Simulation summary

With MEAM (force field), we obtain for MoPt2-type VPt<sub>2</sub>(001) surface (16.8 Å film) a surface energy γ of 2.91 J m⁻².
With r²SCAN, we obtain for ordered Hf<sub>0.25</sub>Zr<sub>0.75</sub>SiS (I4mm, tetragonal) (remark: doubtful: it includes the strain energy of another functional's geometry) a mixing energy relative to ZrSiS and HfSiS in the P4/nmm structure of 0.430 meV per atom.
Calculations on an Al<sub>In</sub> center in cadmium indate (CdIn<sub>2</sub>O<sub>4</sub>) (I4<sub>1</sub>/amd, tetragonal) (1 in 8) with PBEsol yield a calculated largest E<sub>g</sub> near the Fermi energy of 0.844 eV and a calculated occupied-unoccupied gap of 0.844 eV.
With PBEsol, we obtain for Li<sub>2</sub>PdAl(110) surface (F-43m, cubic) (10.8 Å film) (remark: doubtful: it includes the strain energy of another functional's geometry) a surface energy γ of 1.05 J m⁻².
Calculations on Hf3S4Se2 (C2/m) with HSE06@PBE yield a calculated E<sub>gap</sub> of 1.47 eV.
With PBE, we obtain for Ca2ZrTiO6 (I4/m) an E<sub>f</sub> of -3.29 eV/atom.
With LDA, we obtain for the (001) surface of WMo (Imma) (4.4 Å film) (remark: doubtful: it includes the strain energy of another functional's geometry) a surface energy γ of 3.23 J m⁻².
With WC, we obtain for a Vac<sub>Y</sub><sup>0</sup> center in Y<sub>2</sub>InN<sub>3</sub> (Immm, orthorhombic) (30-atom cell, from the pure elements) (remark: doubtful: it includes the strain energy of another functional's geometry) a ΔE<sub>f</sub> of 9.14 eV.
With PET-OMat-S (machine-learned potential), we obtain for FeRh2Ni (P-6m2) a volume of 12.5 A^3/atom.
Calculations on an As<sub>O</sub> center (site 5 of 6) in TaNbO<sub>5</sub> (P2/m, monoclinic) (5% As) with r²SCAN yield a calculated occupied-unoccupied gap of 1.148 eV.
With PET-MAD-S 1.6 (machine-learned potential), we obtain for Al<sub>5</sub>BN<sub>6</sub> (P-62m, hexagonal) (remark: doubtful: it includes the strain energy of another functional's geometry) an E<sub>f</sub> of -1.06 eV/atom.
Calculations on MnFeNi2Pt4 (I4/mmm) with PBEsol yield a density of electronic states g(E) within roughly 0.4 eV on either side of the Fermi level of 0.857 states/eV per atom, a DOS spin polarization near E<sub>F</sub> of -12.63 % and a largest local magnetic moment (spin contribution) of 3.445 Bohr magnetons.
Calculations on a Vac<sub>Ge</sub><sup>0</sup> center (site 1 of 2) in ordered Ge<sub>2.5</sub>Si<sub>0.5</sub>N<sub>4</sub> (I-4, tetragonal) (28-atom cell) with TPSS yield a cell spin magnetic moment of 4 Bohr magnetons and a largest local magnetic moment (spin contribution) of 0.515 Bohr magnetons.
Calculations on the (11-20) surface of RbSbF6 (R-3) (7.7 Å film) with LDA yield an ionization potential of 9.98 eV.
Calculations on ordered In<sub>0.5</sub>Al<sub>0.5</sub>As(11-20) surface (P3m1, trigonal) (6.2 Å film) with MS2 yield an ionization potential of 5.47 eV.
With PBE, we obtain for the (100) surface of RuCuAl4 (P21/m) (8.2 Å film) a WF of 4.22 eV.
With r²SCAN, we obtain for cubic platinum dibismuthide (remark: doubtful) a density of electronic states g(E) within roughly 0.4 eV on either side of the Fermi level of 0.303 states/eV per atom.
With PBE0, we obtain for Sr<sub>2</sub>CaO<sub>3</sub> (P-3m1, trigonal) (under -2.4% of biaxial strain in the (0001) plane ({111} on the underlying cubic axes)) a calculated largest E<sub>g</sub> near the Fermi energy of 5.551 eV and a calculated occupied-unoccupied gap of 5.551 eV.
With LDA, we obtain for SnGe<sub>2</sub>SeTe<sub>2</sub>(11-20) surface (P3m1, trigonal) (8.5 Å film) a surface energy γ of 0.41 J m⁻².
With WC, we obtain for Mn2CuAl (Pmmm) a calculated E<sub>gap</sub> of 0.00 eV.
With PBE, we obtain for an atomically thin sheet of GeGa<sub>2</sub>Te<sub>4</sub> a density of electronic states g(E) within roughly 0.4 eV on either side of the Fermi level of 0.266 states/eV per atom.
With GW (G0W0@PBE), we obtain for ordered As<sub>2</sub>Se<sub>0.5</sub>S<sub>2.5</sub> (Cm, monoclinic) a calculated E<sub>gap</sub> of 1.21 eV.
With LDA, we obtain for ordered SrHf<sub>0.5</sub>Ti<sub>0.5</sub>O<sub>3</sub> (P4/mmm, tetragonal) (remark: doubtful: it includes the strain energy of another functional's geometry) an E<sub>f</sub> of -3.59 eV/atom.
With PBEsol, we obtain for fluorite-type platinum dialuminide(111) surface (13.6 Å film) a density of electronic states g(E) within roughly 0.2 eV on either side of the Fermi level of 0.454 states/eV per atom.